Computed values

r2SCAN with HSE06's shift run on glassy HfO2–SiO2 (64 mol% HfO2, 36 mol% SiO2) (remark: a learned potential made the glass) finished: computed Tauc gap energy ET = 5.71 eV, index of refraction at 633 nm = 1.872
r2SCAN with HSE06's shift run on amorphous In35Sn35Al30 oxide (remark: a learned potential made the glass) finished: computed Tauc gap energy ET = 2.72 eV, index of refraction at 633 nm = 1.974
r2SCAN with HSE06's shift run on glassy (Al2O3)0.481(SiO2)0.237(HfO2)0.148(ZrO2)0.133 (remark: a learned potential made the glass) finished: computed Tauc gap energy ET = 5.78 eV, index of refraction at 633 nm = 1.752
r2SCAN with HSE06's shift run on amorphous Al41Sr32Si27 oxide (remark: a learned potential made the glass) finished: computed Tauc gap energy ET = 5.83 eV, index of refraction at 633 nm = 1.627
r2SCAN with HSE06's shift run on glassy Ta2O5–ZrO2 (70.9 mol% Ta2O5, 29.1 mol% ZrO2) (remark: a learned potential made the glass) finished: computed Tauc gap energy ET = 4.70 eV, index of refraction at 633 nm = 2.116
r2SCAN with HSE06's shift run on glassy (In2O3)0.333(ZrO2)0.347(SnO2)0.32 (remark: a learned potential made the glass) finished: computed Tauc gap energy ET = 3.08 eV, index of refraction at 633 nm = 2.083
r2SCAN with HSE06's shift run on amorphous Ge32Te56Se12 (remark: a learned potential made the glass; this method failed a lab check: Tauc gap, between like materials) finished: computed Tauc gap energy ET = 0.663 eV
r2SCAN with HSE06's shift run on glassy Hf0.71Ba0.17Al0.12O1.18N0.39 (remark: a learned potential made the glass) finished: computed Tauc gap energy ET = 3.90 eV, index of refraction at 633 nm = 2.142
r2SCAN with HSE06's shift run on glassy (Al2O3)0.426(SiO2)0.45(Na2O)0.124 (remark: a learned potential made the glass) finished: computed Tauc gap energy ET = 5.96 eV, index of refraction at 633 nm = 1.552
r2SCAN with HSE06's shift run on glassy Ge29Sb22Te49 (at.%) (remark: a learned potential made the glass; this method failed a lab check: Tauc gap, between like materials) finished: computed Tauc gap energy ET = 0.454 eV
r2SCAN with HSE06's shift run on amorphous Hf35Ti29Al20Si16 oxide (remark: a learned potential made the glass) finished: computed Tauc gap energy ET = 4.35 eV, index of refraction at 633 nm = 1.997
r2SCAN with HSE06's shift run on glassy SnO2–In2O3–Ga2O3 (66.7 mol% SnO2, 24 mol% In2O3, 9.3 mol% Ga2O3) (remark: a learned potential made the glass) finished: computed Tauc gap energy ET = 2.22 eV, index of refraction at 633 nm = 2.085